Q: What does HSE06 give for B2 AlNi [Pm3̄m, no. 221] (+1.5% shear strain between [110] and [001])?
A: The electronic density of states near the Fermi level (within about 0.2 eV) is 0.300 states/eV per atom, the average electron speed at the Fermi level is 9.620 10⁵ m/s, the E_strained − E_unstrained is 1.013 meV per atom and the τ_shear is 1.832 GPa.